DFT results

Ge₃SeTe₂ in P3̄m1, no. 164 by WC -> calculated minimum direct energy gap 0.311 eV
WO₃ in Pm3̄m, no. 221, at a pressure of 5 GPa by HSE06 -> calculated minimum direct energy gap 2.864 eV; vs experiment: WO3 (P21/c) at ambient pressure: smallest direct gap 3.5 eV (direct optical gap, photoelectrochemical)
HfWO₅ in Cm, no. 8, at the lattice parameters of TiWO₅ by GAM -> calculated minimum direct energy gap 0.710 eV
Y2SiCrO8 in I-4, on the lattice of Y2SiMoO8 by RS-DDH -> calculated minimum direct energy gap 2.576 eV
NiMoF₆ in R3̄, no. 148, -1.2% uniaxial strain parallel to [0001] by GW (G0W0@r2SCAN) -> calculated minimum direct energy gap 2.741 eV
C₁₀H₆N₂O₄ in P1̄, no. 2 by r2SCAN+D3(BJ) -> calculated minimum direct energy gap 2.234 eV
Ag₂HgSnSTe₃ in Cm, no. 8, -0.8% (010) biaxial strain by evGW@r2SCAN (remark: doubtful) -> calculated minimum direct energy gap 0.255 eV
ordered Sc₀.₁₂₅Al₀.₇₅Ga₀.₁₂₅N in P3m1, no. 156, +3.6% uniaxial strain parallel to [0001] by PBEsol+SOC -> calculated minimum direct energy gap 2.853 eV